DFT results

r²SCAN predicts that Be2Pb2P3Sb (C2) has a V/N of 22.8 Å³/atom.

PBEsol gives ScSrBa2 (Pmmm) a DOS within ~0.2 eV of E_F of 1.391 states/eV per atom, a mean magnitude of the group velocity on the Fermi surface of 2.287 10⁵ m/s, a Hill shear modulus of 10.07 GPa, a VRH Young's modulus of 24.72 GPa, an orientationally averaged unscreened plasma frequency of 2.507 eV and a mean ρ_0 × λ over crystal directions of 26.42 10⁻¹⁶ Ω m².